When F₁₀HfSn₃ (Pmmm, no. 47) is calculated with GGA-PBE, the ΔEf is -2.63 eV/atom.